Formula, Symmetry, Case, Functional, E_vac − E_F [eV]
(103)-oriented tetragonal CaTi2Ir2 surface, I4/mmm, -, r²SCAN+rVV10, 3.50
Y3Pt2Zn3, Cmcm, (170) surface, DFT-r2SCAN, 3.27